Simulation summary

ZnPd$_5$Hf [P4/mmm, #123]
functional: r²SCAN
cell length a: 4.034 Å
c: 6.900 Å